Task: estimate the r2SCAN result for Eu2MgTaO6 (P21/c, No. 14).
Answer: theoretical VBM-to-CBM gap of the insulating spin channel 4.93 eV